Task: estimate the r²SCAN ΔSCF on r²SCAN+rVV10 geometries result for a surface Hf atom (bonded to 5 F and 2 O, and to Cl of the adsorbate; 1.1 Å below the adsorbate-free surface's top heavy atom) beside intact adsorbed AlCl3 on fluorinated monoclinic HfO2(-111), with 18.3 F per nm² (coverage 0.76 per nm²) (remark: its lab check passed, but had no case like this; the surface is metastable, as it has a lower form; a bond of the surface opens; less sure, as electrons probably drifted into a level that the hole pulls down; less sure for a transition metal in a compound).
Answer: Hf 4f7/2 binding energy shift relative to the substrate peak 2.09 eV and final-state relaxation term in BE(Hf 4f7/2) − BE(substrate Hf 4f7/2) 0.28 eV